According to r2SCAN, an O atom (bonded to 1 In, 1 Ga and 2 Zn; 3.43 Å from the defect) at an O vacancy holding one H (charge +1; as H on metal; the missing O was bonded to 1 In and 3 Zn; nearest metals Zn at 1.9 Å, Zn at 1.9 Å, Zn at 2.3 Å, In at 2.4 Å and Ga at 3.6 Å) in InGaZnO₄ (amorphous, quench rate = 270 K/ps) (remark: not checked against measurements; a learned potential made the glass; without the cell's charged background, about 0.2 eV higher per unit of positive charge; with the core hole its sign may differ) has an initial-state O 1s core-level binding energy shift relative to the O average in the defect-free film of 0.91 eV and a change in the atom's initial-state O 1s binding energy on introducing the defect of 0.05 eV.